InGaZnO4 (amorphous), Ga atom (bonded to 4 O; 2.70 Å from the defect) at interstitial H (charge -1; as a hydroxyl; nearest metals Zn at 2.3 Å, Zn at 2.5 Å, Ga at 2.6 Å, Zn at 2.6 Å and Ga at 2.7 Å) / HSE06 on r2SCAN geometries (remark: such values missed their lab check; a learned potential made the glass; metals trap two of the electrons, and in HSE06 such forms are almost never as stable as charge +1) / NQCC C_Q for Ga-71: 17.8 MHz